DFT results

When Si: the Si(001) surface with 2 Br and 2 Si added, structure 8ee491 is calculated with r2SCAN meta-GGA, the total energy change from the initial state is -2.52 eV.